DFT results

Ag2 S5 Sr2 Zr1 [#12], (010) slab, film 3.9 angstroms in thickness; HISS; calculated smallest direct gap: 4.299 eV